Simulation summary

formula; symmetry; method; E_f [eV per atom]
Sc2ZrN3; P-3m1; PBEsol; -2.07
AuBa2O2F; R-3m, No. 166; PBEsol; -2.34